* Y-doped polar orthorhombic HfO2 (Pca2₁) with Y on 6.25% of cation sites and charge-compensating vacancies on 1.56% of O sites, on a (111) polar-phase template at -3% epitaxial strain, in its own energetically favored orientation, one Hf30Y2O63 quasirandom configuration: GGA-PBEsol (remark: not checked against measurements) ΔE relative to the polar Pca2_1 film -2.6 meV per formula unit
* HF-mediated Zn–S bond scission in the ZnS model cluster Zn(OH)(H2O)2-SH in water, plus 3 explicit H2O, etchant conc. 1 M, route beginning with attachment of the incoming group to the metal: ωB97M-V/SMD//B3LYP-D4 (remark: this method missed its lab check; includes the metal's uptake of water; the metal may hold too few waters) Gibbs energy change ΔG for forming the prereaction complex from the separated reactants at 25 °C -34.2 kJ mol⁻¹, free energy of the Zn–F bond-forming transition state TS1 relative to the isolated reactants at 25 °C -13.0 kJ mol⁻¹, ΔG of the intermediate vs. separated reactants (bond intact, new ligand other than H2O on the metal, 25 °C) -40.6 kJ mol⁻¹, free energy of the second transition state (Zn–S bond breaking) relative to the isolated reactants at 25 °C 25.7 kJ mol⁻¹, Gibbs free energy of the product complex relative to the separated reactants at 25 °C 7.6 kJ mol⁻¹
* O adatom on freestanding monolayer 1T-ZrS2: dielectric-dependent range-separated hybrid r2SCAN (remark: the same atoms are lower as another defect; one charge is never the lowest in HSE06 (negative U); such values missed their lab check) (0/−1) CTL above the VBM 2.51 eV, (0/−1) CTL below the CBM 0.34 eV, vacuum-referenced (0/-1) charge transition level -4.99 eV, (−1/−2) CTL above the VBM 2.29 eV, (−1/−2) CTL below the CBM 0.57 eV, vacuum-referenced (-1/-2) charge transition level -5.22 eV
* wurtzite GaN (P63mc), Cd on Ga's site next to Mn on Ga's site, charge +1, spin 1, about Cs symmetry, nucleus: Ga with 4 N at 1.93 to 2.04 Å, 3.18 Å from the atom with the most spin: DD-PBE0 on HSE06 geometries (remark: the isotropic part lacks core polarization) A_iso(⁶⁹Ga) 23.2 MHz, b(⁶⁹Ga) (axial hf term, A∥ = a + 2b) 1.53 MHz
* an adatom of B on free-standing monolayer 2H-MoTe2: dielectric-dependent range-separated hybrid r2SCAN q_max (stable charge states) 1 e, lowest stable charge state -1 e
* amorphous SiO2 with 4.1 OH per nm², band of the symmetric C-H stretch of CH3 bonded to N (2 modes per cell) at the reacting site before the step O-H* + (O)2Hf(C5H5)(NMe2)* → (O)3Hf(C5H5)* + HNMe2 (earlier: HfCp(NMe2)3 binds at O-H and loses NMe2 as HNMe2, then the grafted group loses NMe2 as HNMe2 to another O-H), 1.5 nm² cell: rev-vdW-DF2 (remark: not checked against measurements; one small patch, and a learned potential made the glass) out-of-plane IR intensity per cell 1.3 km/mol
* amorphous oxide of Ga and Zn in the atomic ratio 1:2, O atom (bonded to 1 Ga and 3 Zn at 1.88 to 2.09 Å), no defects, quench #3: HSE06 on r2SCAN geometries (remark: such values missed their lab check; a learned potential made the glass) C_Q (e²qQ/h) of ¹⁷O -2.69 MHz
* 4H-SiC, Sc_Si-F_i associate, 4H phase, q = -2, Si lattice site with 4 Si–C distances of 1.88–1.89 Å: r²SCAN (remark: such values missed their lab check) initial-state C 1s core-level shift ΔE_B with respect to the perfect crystal for the atom at 3.1 Å from the defect centre -1.46 eV, initial-state Si 2p core-level binding-energy shift relative to the perfect crystal (single atom 3.1 Å from the defect center, lower value of the 2 inequivalent sites at that distance) -0.98 eV, initial-state Si 2p core-level binding energy shift relative to the pristine crystal for an atom 3.1 Å from the defect center (higher value of 2 inequivalent site types at that distance) -0.52 eV, C 1s core-electron binding energy shift ΔCEBE referenced to defect-free bulk (initial-state model, mean of 2 atoms at a distance of 3.3 Å from the defect centre) -0.99 eV, Si 2p core-electron binding energy shift ΔCEBE referenced to defect-free bulk (initial-state model, mean of 2 atoms at a distance of 3.4 Å from the defect centre) -1.13 eV